| Crystal | Space group | System | Functional | Remark | Result |
|---|---|---|---|---|---|
| HfO2 | Pca21 | W on Hf's site, net spin 2 μB at charge 0 and 3 μB at charge -1 | r2SCAN meta-GGA | this method missed its lab check | (1−/0) charge transition level above the VBM 4.10 eV; (1−/0) charge transition level below the CBM 0.84 eV |
| normal spinel MgAl2O4 | - | interstitial Pd atom | r2SCAN with HSE06 band edges | a lower state may be missing; the guest may have taken a host atom's site; less sure for a partly filled d or f shell; an unsure finite-size correction; the host's gap may be too narrow | (3+/4+) charge transition level above the VBM 1.31 eV; (3+/4+) charge transition level below the CBM 5.87 eV |
| monoclinic ZrO2 | - | complex formed by a substitutional Mg impurity at the Zr site and a substitutional Cl impurity at the O site, most stable geometry for each charge state | r2SCAN meta-GGA | one charge would lose its carrier to a band; not checked against measurements | (2−/1−) charge transition level above the VBM 4.34 eV; ∂(ε(-1/-2) − E_VBM)/∂P 17 meV/GPa; pressure coefficient of E_C − ε(-1/-2) -16 meV/GPa |
| rhombohedral BaTiO3 | - | substitutional Sb impurity at the Ba site | G0W0 from r2SCAN + r2SCAN relaxation energies | the host's gap is unsure; not converged with the cell's size; not checked against measurements | (1+/3+) charge transition level above the VBM 0.72 eV |
| HfZrO4 | Pc | complex formed by an interstitial H atom and a substitutional Mg impurity at the Hf site, spin state with total moment 1 μB for defect charge +2 and 0 μB for defect charge +1, metastable form of the defect at charge +1 | HSE06 hybrid DFT | the host itself traps this carrier about as well | (1+/2+) charge transition level above the VBM 0.56 eV; (1+/2+) charge transition level below the CBM 5.06 eV |
| hafnon (HfSiO4) | - | interstitial Mn atom | HSE06 hybrid DFT | a lower state may be missing; less sure for a partly filled d or f shell; the host's gap may be too narrow; this method missed its lab check | (0/1+) charge transition level above the VBM 5.86 eV; (0/1+) charge transition level below the CBM 1.39 eV |
| GaAl3P4 | P-43m | substitutional Cr impurity at the Ga site, ordered alloy | DD-RSH-CAM | less sure for a partly filled d or f shell; this method missed its lab check | (0/1+) charge transition level above the VBM 0.20 eV; (0/1+) charge transition level below the CBM 2.26 eV; (1−/0) charge transition level above the VBM 1.07 eV; (1−/0) charge transition level below the CBM 1.39 eV |
| 3C-SiC | - | substitutional F impurity at the C site, total spin moment of 1 μB in the +2 charge state and 0 μB in the +1 charge state | DD-r2SCAN | - | (1+/2+) charge transition level above the VBM 1.33 eV; (1+/2+) charge transition level below the CBM 1.27 eV |
| monoclinic As2Se3 | - | substitutional Nb impurity at the As site, 4e Wyckoff site, 3 Se neighbours, mean distance 2.43 Å | r2SCAN+rVV10 with HSE06 band edges | less sure for a partly filled d or f shell | (1+/2+) charge transition level above the VBM 0.52 eV; (1+/2+) charge transition level below the CBM 1.48 eV; (0/1+) charge transition level above the VBM 0.88 eV; (0/1+) charge transition level below the CBM 1.11 eV |
| Pb2ZrTiO6 | R3m | interstitial Au atom | G0W0 from r2SCAN + r2SCAN relaxation energies | a lower state may be missing; spin-orbit coupling matters here, and is left out; less sure for a partly filled d or f shell; the host's gap is unsure; not converged with the cell's size; not checked against measurements | (1+/3+) charge transition level above the VBM 1.48 eV; (1−/1+) charge transition level above the VBM 2.98 eV |
| alpha-Al2O3 | R-3c | complex formed by a substitutional Zn impurity at the Al site and a substitutional C impurity at the Al site, most stable geometry for each charge state | HSE06 hybrid DFT | its two charges lie on unlike sites or axes; not checked against measurements | (0/1+) charge transition level above the VBM 1.09 eV; ∂(ε(+1/0) − E_VBM)/∂P -7 meV/GPa; pressure coefficient of E_C − ε(+1/0) 58 meV/GPa |
| an adatom of W on free-standing monolayer WS2 (2H) under 4% biaxial tension | - | - | rev-vdW-DF2 | the adatom has sunk in, nearly as a split interstitial; the same atoms are lower as another defect; such values missed their lab check | (0/1+) charge transition level above the VBM -0.14 eV; (0/1+) charge transition level below the CBM 1.15 eV; ε(+1/0) vs. vacuum -5.88 eV; (1−/0) charge transition level above the VBM 1.22 eV; (1−/0) charge transition level below the CBM -0.21 eV; ε(0/-1) vs. vacuum -4.52 eV |
| an extra Ta atom in fluorosilicate glass (SiOF) with 7% F | - | mean over cells' lowest sites | DD-PBE0 on r2SCAN geometries | not checked against measurements; the glass is a bond-switching model; this method may prefer other sites | (2+/3+) charge transition level above the VBM 4.06 eV |
| Ga3AlP4 | P-43m | substitutional Pb impurity at the Al site, ordered alloy | DD-RSH-CAM | spin-orbit coupling matters here, and is left out; a charge may not be stable; this method missed its lab check | (1−/0) charge transition level above the VBM 2.29 eV; (1−/0) charge transition level below the CBM 0.09 eV |
| InGaZnO4 | P2/m | complex formed by a Ga vacancy defect and Zn on the Ga site, ordered cations, spin moment of 1 μB in the -1 charge state and 0 μB in the -2 charge state | HISS | one charge is never the lowest (negative U); the spin is unsure; the pair isn't bound at some charges; this method missed its lab check | (2−/1−) charge transition level above the VBM 2.90 eV; (2−/1−) charge transition level below the CBM 1.15 eV |
| added Nb atom in a-SiN:H (H content 20 at.%) | - | cell average, taking the minimum-energy configuration from each cell | PBEsol on r2SCAN geometries | not checked against measurements; the glass is a bond-switching model | (1+/2+) charge transition level above the VBM 0.68 eV; (0/1+) charge transition level above the VBM 1.82 eV |
| zinc-blende InP | F-43m | Cu on In's site, net spin 1 μB at charge -1 and 0 μB at charge -2 | HISS | this method missed its lab check | (2−/1−) charge transition level above the VBM 0.78 eV; (2−/1−) charge transition level below the CBM 0.95 eV |
| quartz (SiO2) | P3_221 | complex formed by an interstitial H atom and a substitutional C impurity at the Si site, spin state with total moment 1 μB for defect charge 0 and 0 μB for defect charge -1, metastable form of the defect at charge -1 | DD-r2SCAN | it has rearranged away from the named sites; one charge is never the lowest (negative U) | (1−/0) charge transition level above the VBM 8.09 eV; (1−/0) charge transition level below the CBM 2.50 eV |
| cristobalite-like GeSe2 | I-42d | substitutional Te impurity at the Se site | r2SCAN+rVV10 with HSE06 band edges + a polaron self-interaction correction | may be too deep | (0/1+) charge transition level above the VBM 0.23 eV; (0/1+) charge transition level below the CBM 2.14 eV |
| α-BeO | - | interstitial Ag atom | HSE06 hybrid DFT | a lower state may be missing; the carriers may be the host's own; less sure for a partly filled d or f shell; a charge may not be stable; the host's gap may be too narrow; this method missed its lab check | (2+/3+) charge transition level above the VBM 0.09 eV; (2+/3+) charge transition level below the CBM 9.47 eV |
| interstitial oxygen in amorphous indium gallium zinc oxide (In:Ga:Zn = 3:1:2) | - | where the defect of charge 0 is a peroxide species, first O coordinated to Zn at 1.99 Å and In at 2.29 and 2.36 Å, second to In at 2.15 and 2.48 Å | HSE06 hybrid DFT | a learned potential made the glass; not checked against measurements, and a related check on crystals missed; one site in one model | (2−/0) charge transition level above the VBM 1.37 eV |
| orthorhombic SrBi2Ta2O9 | Cmc2_1 | substitutional Au impurity at the Bi site | r2SCAN with HSE06 band edges | spin-orbit coupling matters here, and is left out; less sure for a partly filled d or f shell; the host's gap is unsure | (2−/0) charge transition level above the VBM 2.57 eV; (2−/0) charge transition level below the CBM 1.20 eV |
| wurtzite ZnO | P63mc | Re on Zn's site, net spin 1 μB at charge +4 and 2 μB at charge +3 | DD-r2SCAN | an unsure charge correction | (3+/4+) charge transition level above the VBM 0.34 eV; (3+/4+) charge transition level below the CBM 3.01 eV |
| rhombohedral LaAlO3 | - | substitutional Rh impurity at the Al site | r2SCAN with HSE06 band edges | less sure for a partly filled d or f shell; r2SCAN misplaces the host's 4f levels; the host's gap may be too narrow | (1+/2+) charge transition level above the VBM 1.13 eV; (1+/2+) charge transition level below the CBM 4.19 eV; (0/1+) charge transition level above the VBM 1.70 eV; (0/1+) charge transition level below the CBM 3.62 eV; (1−/0) charge transition level above the VBM 4.62 eV; (1−/0) charge transition level below the CBM 0.70 eV |
| B adsorbed on free-standing single-layer 2H-MoTe2 | - | - | dielectric-dependent range-separated hybrid r2SCAN | the same atoms are lower as another defect; such values missed their lab check | (0/1+) charge transition level above the VBM 0.93 eV; (0/1+) charge transition level below the CBM 0.97 eV; ε(+1/0) vs. vacuum -4.47 eV; (1−/0) charge transition level above the VBM 1.60 eV; (1−/0) charge transition level below the CBM 0.30 eV; ε(0/-1) vs. vacuum -3.80 eV |
| quartz-type GeO2 | - | O vacancy defect, spin state with total moment 1 μB for defect charge +1 and 0 μB for defect charge 0, metastable form of the defect at charge +1 | DD-r2SCAN | one charge is never the lowest (negative U) | (0/1+) charge transition level above the VBM 2.34 eV; (0/1+) charge transition level below the CBM 5.48 eV |
| Ge4Se3S | P-1 | substitutional Si impurity at the Se site, atomically ordered alloy, substitution at the 2i Wyckoff site, 3 neighbouring Ge atoms, average site–Ge distance 2.57 Å | HSE06 hybrid DFT | - | (0/2+) charge transition level above the VBM 0.32 eV; (0/2+) charge transition level below the CBM 1.14 eV |
| c-Si | - | complex formed by an interstitial C atom and a substitutional In dopant, total spin moment of 1 μB in the 0 charge state and 0 μB in the -1 charge state | HISS | this method missed its lab check | (1−/0) charge transition level above the VBM 0.88 eV; (1−/0) charge transition level below the CBM 0.55 eV |
| orthorhombic perovskite PbZrO3 | Pbam | substitutional Fe impurity at the Zr site | r2SCAN with HSE06 band edges | less sure for a partly filled d or f shell; the host's gap is unsure; this method missed its lab check | (1+/3+) charge transition level above the VBM 0.48 eV; (1+/3+) charge transition level below the CBM 3.37 eV; (2−/1−) charge transition level above the VBM 2.79 eV; (2−/1−) charge transition level below the CBM 1.07 eV |
| CaF2 | Fm-3m | substitutional Er impurity at the Ca site | DD-RSH-CAM | a lower state may be missing; the host's gap may be too wide; this method missed its lab check; 4f levels left out | (0/1+) charge transition level above the VBM 11.88 eV; (0/1+) charge transition level below the CBM 1.47 eV; (1−/0) charge transition level above the VBM 12.49 eV; (1−/0) charge transition level below the CBM 0.85 eV |
| zinc-blende GaAs | F-43m | complex formed by an As vacancy defect and a substitutional C impurity at the As site, total spin moment of 1 μB in the -1 charge state and 0 μB in the -2 charge state | HSE06 hybrid DFT | one charge is never the lowest (negative U); the pair isn't bound at some charges | (2−/1−) charge transition level above the VBM 1.13 eV; (2−/1−) charge transition level below the CBM 0.22 eV |
| β-Ga2O3 | - | complex formed by a substitutional Sn impurity at the Ga site and a substitutional N impurity at the O site, most stable geometry for each charge state | HSE06 hybrid DFT | the pair may not be bound; not checked against measurements | (1+/2+) charge transition level above the VBM 1.17 eV; ∂(ε(+2/+1) − E_VBM)/∂P -10 meV/GPa; pressure coefficient of E_C − ε(+2/+1) 56 meV/GPa |